Calculated properties

trigonal Ca<sub>3</sub>PbSn<sub>2</sub>O<sub>9</sub> in P-3m1, trigonal | HSE06 | ΔE<sub>f</sub> -1.95 eV per atom
tetragonal Na<sub>2</sub>LiSbS<sub>4</sub> in I-4, tetragonal, I-4 order with 33% unlike pairs | MACE-MPA-0 (machine-learned potential) (remark: doubtful: it relaxed to a cell whose proportions differ from the given one's by over 8%) | ΔE<sub>f</sub> -0.57 eV per atom
tetragonal Fe<sub>2</sub>CoPt<sub>2</sub>Ni in P4mm, tetragonal | r²SCAN | unit-cell edge length a 2.678 Å | cell parameter along the c axis 10.81 Å | D<sub>calc</sub> 13.26 g cm⁻³ | average distance from each atom to its closest neighbor 2.580 Å
TiMoIr2Co4 in Cmmm | PBEsol | DOS near E<sub>F</sub> (about ±0.2 eV) 0.732 states/eV per atom
orthorhombic TiNb<sub>5</sub>Ga<sub>2</sub>C<sub>2</sub> in Amm2, orthorhombic | PBEsol | bulk elastic modulus 201 GPa
orthorhombic RuAgPtNiAl<sub>4</sub> in Pmmm, orthorhombic | PBEsol | mean atomic volume 13.6 Å³ per atom
trigonal Ni<sub>5</sub>Cu<sub>4</sub>Ge<sub>2</sub>Sb in P3m1, trigonal | MACE-MPA-0 (machine-learned potential) (remark: doubtful: the cells may differ in a second way, such as a distortion that only some of them made, so their differences needn't come from the stated change) | C<sub>11</sub> 214.3 GPa | C<sub>12</sub> 145.4 GPa | C<sub>13</sub> 95.54 GPa | C<sub>33</sub> 213.9 GPa | C<sub>44</sub> 23.88 GPa
rhombohedral Sc<sub>4</sub>InY<sub>2</sub>Sb<sub>7</sub> in R-3m, rhombohedral, at 4.5 GPa | r²SCAN | unit-cell edge length a 4.162 Å | cell parameter along the c axis 71.76 Å | D<sub>calc</sub> 6.131 g cm⁻³ | average distance from each atom to its closest neighbor 2.928 Å | mean bond length between the Sb site and its 6 nearest neighbours 2.949 Å
rhombohedral NaScBi<sub>2</sub>O<sub>6</sub> in R3, rhombohedral | SevenNet-0 (machine-learned potential) | frequency of the lowest Γ-point optical mode (negative values denote imaginary frequencies) 97.34 cm^-1
tetragonal Y<sub>2</sub>CoNi<sub>4</sub>Si<sub>3</sub> in P-4m2, tetragonal | PBEsol+DMFT | calculated band gap 0.00 eV
tetragonal Nb<sub>5</sub>MoCo<sub>4</sub> in P4/mmm, tetragonal | MACE-MPA-0 (machine-learned potential) | frequency of the lowest Γ-point optical mode (negative values denote imaginary frequencies) 45.33 cm^-1
Pt6CuSb in P4/mmm, P4/mmm order with 33% unlike pairs | LDA (remark: doubtful: it includes the strain energy of another functional's geometry) | energy relative to the Fm-3m ordering -11.49 meV/atom
hexagonal Zr<sub>2</sub>FeN in P6<sub>3</sub>/mmc, hexagonal | PET-OMat-S (machine-learned potential) | ΔE<sub>f</sub> -0.79 eV per atom
tetragonal Pt<sub>4</sub>In<sub>3</sub>Al in I4/mmm, tetragonal | PET-OMAD-S (machine-learned potential) (remark: doubtful: this method may have relaxed the cell to another structure than the given one) | bulk elastic modulus 156 GPa
cubic VGa<sub>4</sub> in Im-3m, cubic | MACE-MPA-0 (machine-learned potential) | Hill-averaged shear modulus G<sub>H</sub> 43.19 GPa | Hill Young's modulus E<sub>H</sub> 108.0 GPa | C<sub>11</sub> 104.0 GPa | C<sub>12</sub> 55.97 GPa | C<sub>44</sub> 63.91 GPa | maximum phonon frequency at Γ (simulation cell) 275.1 cm^-1
hexagonal Na<sub>3</sub>Sc<sub>3</sub>Ga<sub>2</sub>N<sub>6</sub> in P-6, hexagonal, +0.8% biaxial strain in the (0001) plane | r²SCAN | unit-cell edge length a 6.958 Å | cell parameter along the c axis 4.508 Å | D<sub>calc</sub> 3.754 g cm⁻³ | average distance from each atom to its closest neighbor 2.016 Å | shortest Ga nearest-neighbour distance 1.867 Å | longest center-to-vertex distance in the Ga coordination polyhedron 1.914 Å
orthorhombic MgBeZn<sub>3</sub>Se<sub>5</sub> in Imm2, orthorhombic | PBEsol | CBM effective mass 0.14 mₑ
monoclinic CoAu<sub>2</sub>Sn<sub>4</sub> in C2/m, monoclinic | MACE-MPA-0 (machine-learned potential) | mean atomic volume 22.2 Å³ per atom
monoclinic Cu<sub>2</sub>ZrTe<sub>3</sub> in P2<sub>1</sub>/m, monoclinic | r²SCAN+D3(BJ) | mean radius of the first coordination shell around the tellurium site 2.690 Å
cubic Zr<sub>4</sub>AsP<sub>3</sub> in Pm-3m, cubic, on the lattice of Am4AsP3 | r²SCAN (remark: doubtful) | DOS near E<sub>F</sub> (about ±0.2 eV) 0.631 states/eV per atom
cubic CsPbBr3 in Pm-3m | WC (remark: doubtful: it includes the strain energy of another functional's geometry) | ΔE<sub>f</sub> -1.39 eV per atom
orthorhombic CaTiO<sub>3</sub> in Amm2, orthorhombic | HSE06 | calculated band gap 3.83 eV; vs expt.: CaTiO3 (orthorhombic, Pnma): band gap = 3.6 eV
orthorhombic Sn<sub>3</sub>Si in Imm2, orthorhombic, at 0.5 GPa | mBJ (remark: doubtful: the gap is so narrow that the bands may be crossed or inverted) | calculated lowest direct bandgap 0.040 eV
TiMo2TaS8 in P-6m2, +1.6% uniaxial strain along [1-100], other dimensions held | rev-vdW-DF2 | DOS near E<sub>F</sub> (about ±0.4 eV) 0.320 states/eV per atom | strain energy per atom 2.454 meV/atom | uniaxial stress (tension positive) 2.978 GPa
orthorhombic TiSn<sub>3</sub>O<sub>8</sub> in Immm, orthorhombic, -1% biaxial strain in the (001) plane | r²SCAN | mean atomic volume 11.5 Å³ per atom
trigonal Mg<sub>2</sub>ZnO<sub>3</sub> in P-3m1, trigonal | SevenNet-l3i5 (machine-learned potential) | ΔE<sub>f</sub> -2.24 eV per atom
orthorhombic SnHg<sub>3</sub>Se<sub>2</sub>Te<sub>2</sub> in Cmm2, orthorhombic | LDA (remark: doubtful: it relaxed to a cell whose proportions differ from the given one's by over 8%) | mean atomic volume 29.1 Å³ per atom
Ag2Zn3Ga3 in R32 | PBEsol | unit-cell edge length a 7.111 Å | cell parameter along the c axis 8.658 Å | D<sub>calc</sub> 8.160 g cm⁻³ | average distance from each atom to its closest neighbor 2.579 Å
triclinic C<sub>8</sub>H<sub>24</sub>Cl<sub>2</sub>CuN<sub>4</sub>O<sub>8</sub> in P-1, triclinic | HSE06+D3(BJ) | maximum local spin moment 0.672 Bohr magnetons
orthorhombic C<sub>2</sub>N<sub>2</sub>S<sub>2</sub>Se in Pnma, orthorhombic, at 1.5 GPa | rVV10 | CBM effective mass 0.71 mₑ
monoclinic Hf<sub>4</sub>TeSe<sub>3</sub> in C2, monoclinic, +1.6% biaxial strain in the (010) plane | SCAN+rVV10 | mean atomic volume 20.2 Å³ per atom
In2S3 in R-3c, +1.8% shear strain between [11-20] and [1-100] | GLLB-SC | direction-averaged hole mass m<sub>h</sub> (harmonic mean) 0.741 mₑ